DFT results

tetragonal NbHfSr2O6 in P4/mmm, no. 123; GGA-PBEsol; elastic constant C33: 357.6 GPa; elastic constant C44: 65.08 GPa; Poisson's ratio (Hill average): 0.286; longitudinal speed of sound in a polycrystal: 6.666 km/s; transverse speed of sound in a polycrystal: 3.647 km/s; elastic Debye temperature: 509.6 K